Computed values

Cs3CuHg2F9 (C2/m) / DFT-r2SCAN / Cu-projected spin moment magnitude from a calculation with spin-orbit coupling 0.75 μ_B
Rb3Ho2YSe6 (C2/m) / r2SCAN+rVV10 / CBM effective mass 0.52 m_e
Pd5AuBi4 (I4) / DFT-r2SCAN / ε1 at 633 nm -16 / imaginary permittivity ε″ at 633 nm 27
La8Si5As (I-4) / DFT-r2SCAN / ħω_p (intraband, unscreened) 1.37 eV / lowest plasmon energy 13.08 eV / solar absorptance at zero transmittance 53 % / daylight transmittance of a 10 nm film 31 % / width of the photon-energy range with hyperbolic dispersion 0.00 eV / mean imaginary dielectric constant ε₂ due to interband transitions at wavelengths of 800 to 2500 nm 22